According to r2SCAN meta-GGA, the (100) surface plane of TeTi₅ (Cmmm, no. 65) (6.0 Å slab) has a mean nearest-neighbour distance of 2.751 Å, a vertical distance between the film's topmost and bottommost nuclei of 4.035 Å and a separation of the closest pair of atoms of 2.720 Å. According to r2SCAN meta-GGA, the (001) surface of Ti3Ni2Si4 (C2/m) (13.6 Å film) has a mean nearest-neighbour distance of 2.353 Å, a vertical distance between the film's topmost and bottommost nuclei of 11.59 Å and a separation of the closest pair of atoms of 2.217 Å. At the DFT (PBEsol) level, the (11-20) surface of UCu2As2 (P-3m1) (6.0 Å film) shows a mean nearest-neighbour distance of 2.445 Å, a vertical distance between the film's topmost and bottommost nuclei of 4.237 Å and a separation of the closest pair of atoms of 2.320 Å. At the r2SCAN meta-GGA level, the (100) surface plane of AgAlZr₂ (I4/mmm, no. 139) (4.3 Å slab) shows a mean nearest-neighbour distance of 2.841 Å, a vertical distance between the film's topmost and bottommost nuclei of 2.191 Å and a separation of the closest pair of atoms of 2.838 Å. According to HSE06 hybrid DFT, the (100) surface plane of AgAlMg₂S₄ (I4̄2m, no. 121) (11.3 Å slab) has a mean nearest-neighbour distance of 2.304 Å, a vertical distance between the film's topmost and bottommost nuclei of 11.55 Å and a separation of the closest pair of atoms of 2.174 Å. At the r2SCAN meta-GGA level, the (100) surface plane of NbPd₄Pt (Cmmm, no. 65) (5.9 Å slab) shows a mean nearest-neighbour distance of 2.683 Å, a vertical distance between the film's topmost and bottommost nuclei of 4.010 Å and a separation of the closest pair of atoms of 2.634 Å. At the HSE06 hybrid DFT level, the (010) surface plane of HgS₃Se₂Zn₄ (Imm2, no. 44) (7.9 Å slab) shows a mean nearest-neighbour distance of 2.356 Å, a vertical distance between the film's topmost and bottommost nuclei of 6.484 Å and a separation of the closest pair of atoms of 2.290 Å. According to r2SCAN meta-GGA, the (010) surface of Cs2PdAuO4 (Amm2) (10.4 Å film) has a mean nearest-neighbour distance of 2.218 Å, a vertical distance between the film's topmost and bottommost nuclei of 7.917 Å and a separation of the closest pair of atoms of 1.974 Å. According to DFT (PBEsol), the (101̄0) surface plane of BrEu₂P (R3̄m, no. 166) (7.3 Å slab) has a mean nearest-neighbour distance of 2.848 Å, a vertical distance between the film's topmost and bottommost nuclei of 7.692 Å and a separation of the closest pair of atoms of 2.685 Å. At the r2SCAN meta-GGA level, the (11-20) surface of HfZrSbAs (P-3m1) (5.8 Å film) shows a mean nearest-neighbour distance of 2.632 Å, a vertical distance between the film's topmost and bottommost nuclei of 4.417 Å and a separation of the closest pair of atoms of 2.524 Å. At the r2SCAN meta-GGA level, the (100) surface plane of VW₈ (I4/mmm, no. 139) (9.4 Å slab) shows a mean nearest-neighbour distance of 2.610 Å, a vertical distance between the film's topmost and bottommost nuclei of 7.586 Å and a separation of the closest pair of atoms of 2.523 Å. According to DFT (PBEsol), a (112̄0) surface slab of OZr₃ (around 11 angstroms thick, outermost zirconium swapped out for tin) has a mean nearest-neighbour distance of 2.242 Å, a height difference Δz between the highest and lowest atoms of 10.27 Å and a substituent–host nearest-neighbor distance in the film of 2.392 Å. At the r2SCAN meta-GGA level, the (0001) surface of Y4Ir2Pd (R-3m) (15.6 Å film) shows a mean nearest-neighbour distance of 2.913 Å, a vertical distance between the film's topmost and bottommost nuclei of 13.84 Å and a separation of the closest pair of atoms of 2.896 Å. According to DFT (PBEsol), the (010) surface of Ag5In2Sn2 (P-1) (10.2 Å film) has a mean nearest-neighbour distance of 2.848 Å, a vertical distance between the film's topmost and bottommost nuclei of 8.153 Å and a separation of the closest pair of atoms of 2.784 Å. At the r2SCAN meta-GGA level, the (010) surface plane of InScSe₃Zn (P2₁/m, no. 11) (5.8 Å slab) shows a mean nearest-neighbour distance of 2.520 Å, a vertical distance between the film's topmost and bottommost nuclei of 4.511 Å and a separation of the closest pair of atoms of 2.319 Å. At the r2SCAN meta-GGA level, the (112̄0) surface plane of CuGeSr (P6₃/mmc, no. 194) (8.3 Å slab) shows a mean nearest-neighbour distance of 2.620 Å, a vertical distance between the film's topmost and bottommost nuclei of 6.320 Å and a separation of the closest pair of atoms of 2.326 Å.